At the r2SCAN+rVV10 level, antipolar orthorhombic (Pbca) ZrO2 with Y on 6.25% of the cation sites, Ce on 3.12% of the cation sites and compensating vacancies on 1.56% of the O sites (stress-free, one quasi-random Zr29Y2CeO63 cell) (remark: not checked against measurements) shows a total energy relative to the ferroelectric orthorhombic phase (Pca21) of -5.6 meV per formula unit.

According to HSE06 on r2SCAN+rVV10 geometries, m-phase ZrO2 (P21/c) containing yttrium at 12.5% and niobium at 12.5% of all cations (stress-free, one quasi-random Zr24Y4Nb4O64 cell) (remark: not checked against measurements) has a total energy relative to the ferroelectric orthorhombic phase (Pca21) of -40.7 meV per formula unit.

According to r2SCAN+rVV10, O-deficient antipolar orthorhombic (Pbca) Hf0.75Zr0.25O2 with 1.56% of the O sites vacant, uncompensated (stress-free, one quasi-random Hf24Zr8O63 cell) (remark: not checked against measurements) has a total energy relative to the ferroelectric orthorhombic phase (Pca21) of -18.4 meV per formula unit.

At the GGA-PBEsol level, monoclinic P21/c ZrO2 with 3.12% anion-site N doping and 1.56% of O sites vacant for charge compensation (stress-free, Zr32O61N2 cell) (remark: not checked against measurements) shows a total energy relative to the ferroelectric orthorhombic phase (Pca21) of -57.4 meV per formula unit.

According to r2SCAN+rVV10, non-polar orthorhombic HfO2 (space group Pbcn) doped with 12.5 cat.% Fe and charge-balanced by oxygen vacancies on 3.12% of oxygen sites (stress-free, one quasi-random Hf28Fe4O62 cell) (remark: not checked against measurements) has a total energy relative to the ferroelectric orthorhombic phase (Pca21) of 53.7 meV per formula unit.

According to GGA-PBEsol, monoclinic (P21/c) ZrO2 with Sm on 6.25% of the cation sites and compensating vacancies on 1.56% of the O sites (stress-free, one quasi-random Zr30Sm2O63 cell) (remark: not checked against measurements) has a total energy relative to the ferroelectric orthorhombic phase (Pca21) of -38.4 meV per formula unit.

According to LDA, antipolar orthorhombic (Pbca) Hf0.5Zr0.5O2 with Ga on 6.25% of the cation sites, Sc on 6.25% of the cation sites and compensating vacancies on 3.12% of the O sites (stress-free, one quasi-random Hf14Zr14Ga2Sc2O62 cell) (remark: not checked against measurements; a more distorted form of the stress-free polar phase is lower) has a total energy relative to the ferroelectric orthorhombic phase (Pca21) of -14.0 meV per formula unit.

At the r²SCAN level, the nonpolar orthorhombic Pbcn polymorph of HfO2 in which Al occupies 3.12% and Sc occupies 3.12% of the metal sites while vacancies on 1.56% of the O sites maintain electroneutrality (stress-free, one quasi-random Hf30AlScO63 cell) (remark: not checked against measurements) shows a total energy relative to the ferroelectric orthorhombic phase (Pca21) of 21.1 meV per formula unit.

At the GGA-PBEsol level, t-Hf0.5Zr0.5O2:Sm (P42/nmc) with 6.25% Sm on the cation sublattice and 1.56% charge-compensating V_O on the O sublattice (stress-free, one quasi-random Hf15Zr15Sm2O63 cell) (remark: the same calculation in r2SCAN+rVV10 missed its lab check; the tetragonal cell is distorted, and is tetragonal only on average) shows a total energy relative to the ferroelectric orthorhombic phase (Pca21) of 13.2 meV per formula unit.

At the HSE06 on r2SCAN+rVV10 geometries level, orthorhombic antipolar Hf0.5Zr0.5O2 (space group No. 61, Pbca) containing iron on 18.8% of its cation sites and charge-balancing oxygen vacancies on 4.69% of its O sites (stress-free, one quasi-random Hf13Zr13Fe6O61 cell) (remark: not checked against measurements) shows a total energy relative to the ferroelectric orthorhombic phase (Pca21) of -8.7 meV per formula unit.

According to r²SCAN, antipolar orthorhombic (Pbca) HfO2 with Y on 12.5% of the cation sites, Ge on 6.25% of the cation sites and compensating vacancies on 3.12% of the O sites (stress-free, one quasi-random Hf26Y4Ge2O62 cell) (remark: not checked against measurements) has a total energy relative to the ferroelectric orthorhombic phase (Pca21) of 0.9 meV per formula unit.

At the r²SCAN level, tetragonal HfO2:Ce (P42/nmc, Ce at 12.5% of cations) (stress-free, one quasi-random Hf28Ce4O64 cell) (remark: the same calculation in r2SCAN+rVV10 missed its lab check; the tetragonal cell is distorted, and is tetragonal only on average) shows a total energy relative to the ferroelectric orthorhombic phase (Pca21) of 42.5 meV per formula unit.

At the HSE06 on r2SCAN+rVV10 geometries level, tetragonal HfO2:Si (P42/nmc, Si at 9.38% of cations) (stress-free, one quasi-random Hf29Si3O64 cell) (remark: the same calculation in r2SCAN+rVV10 missed its lab check; the polar phase is strongly distorted; the tetragonal cell is distorted, and is tetragonal only on average) shows a total energy relative to the ferroelectric orthorhombic phase (Pca21) of -48.3 meV per formula unit.

According to HSE06 on r2SCAN+rVV10 geometries, Al,Ga-codoped m-ZrO2 (P21/c), 6.25% Al and 6.25% Ga per cation site, compensating V_O on 3.12% of O sites (stress-free, one quasi-random Zr28Al2Ga2O62 cell) (remark: not checked against measurements; the polar phase is strongly distorted) has a total energy relative to the ferroelectric orthorhombic phase (Pca21) of -53.3 meV per formula unit.

At the r²SCAN level, tetragonal (P42/nmc) ZrO2 doped with Ge on 6.25% of the cation sites, plus uncompensated vacancies on 1.56% of the O sites (stress-free, one quasi-random Zr30Ge2O63 cell) (remark: the same calculation in r2SCAN+rVV10 missed its lab check) shows a total energy relative to the ferroelectric orthorhombic phase (Pca21) of -13.9 meV per formula unit.

According to r2SCAN+rVV10, Hf0.5Zr0.5O2:Ti (25 cat%) in the monoclinic P21/c phase (stress-free, one quasi-random Hf12Zr12Ti8O64 cell) (remark: not checked against measurements) has a total energy relative to the ferroelectric orthorhombic phase (Pca21) of -58.2 meV per formula unit.